Computed values

LDA run on SiMoN2Br4 in Amm2 finished: electron band mass = 1.07 m_0
r2SCAN run on ZrSSe, sheet, +1% biaxial strain in its plane finished: electron band mass = 0.47 m_0
r2SCAN run on tetragonal CaCu2O4 in I4_1/a, No. 88, ε_biax = -4.5% in the (001) plane finished: electron band mass = 2.19 m_0
PBEsol run on ScGaSb2 in P3m1 (remark: doubtful) finished: electron band mass = 0.46 m_0
r2SCAN run on Pt2S2Se4Ti, 2D slab, uniaxial ε = -1% along the shortest lattice translation (remark: doubtful: the k-points may have missed a band edge, or a crossing of bands) finished: electron band mass = 1.05 m_0
optB86b-vdW run on tetragonal Hf2NaO6Sc in I-42m, No. 121 (remark: doubtful) finished: electron band mass = 4.39 m_0
r2SCAN run on BaAl2HfO6 in P4/mmm, at 5 GPa finished: electron band mass = 0.57 m_0
LDA run on GeTi3O8 in R3m, +3.6% biaxial strain in the (0001) plane finished: electron band mass = 1.26 m_0
PBEsol run on rhombohedral C2HfSi in R3m, No. 160 (remark: doubtful) finished: electron band mass = 0.43 m_0
LDA run on hexagonal boron nitride, ε_biax = -2.25% in the (0001) plane finished: electron band mass = 0.51 m_0
LAK run on In4SSe3, 2D slab finished: electron band mass = 0.23 m_0
PBEsol run on cubic CsGeI3 in Pm-3m finished: electron band mass = 0.07 m_0
PBEsol run on monoclinic CdS2Zn in Cm, No. 8, +1% [001] uniaxial strain finished: electron band mass = 0.14 m_0
PBE run on anti-K2NiF4-type OP2Sr4, +4.5% biaxial strain in (001), no Poisson relaxation (remark: doubtful) finished: electron band mass = 0.33 m_0
r2SCAN run on trigonal AlGa2In3N6 in P3m1, No. 156 finished: electron band mass = 0.11 m_0
LAK run on cubic lanthanum aluminium oxide in Pm-3m, No. 221, +1% biaxial strain in (001), no Poisson relaxation finished: electron band mass = 0.56 m_0
PBE+D3(BJ) run on GeSnS2Se2, sheet, +2.4% biaxial strain in its plane finished: electron band mass = 0.33 m_0
PBE+D3(BJ) run on cubic BaCl2 in Fm-3m, +1.5% uniaxial strain along [001] finished: electron band mass = 0.36 m_0
PBE run on CuHgSBr in Pmma, +1% biaxial strain in the (100) plane finished: electron band mass = 0.28 m_0
TPSS run on tetragonal CaHf2O6Pb in P4/mmm, No. 123 (remark: doubtful) finished: electron band mass = 0.68 m_0
LAK run on monoclinic H3ILi4O3 in P2_1/m, No. 11 finished: electron band mass = 0.49 m_0
LDA run on rhombohedral AlInO6Sc2 in R3, No. 146, ε_biax = +1.5% in the (0001) plane finished: electron band mass = 0.48 m_0
PBE run on ScAlO3 in C2/m, -2.25% biaxial strain in the (001) plane, other dimensions held (remark: doubtful) finished: electron band mass = 1.34 m_0
PBEsol run on orthorhombic Cd3Se2Te2Zn in Cmm2, No. 35, ε_biax = -0.5% in the (010) plane finished: electron band mass = 0.04 m_0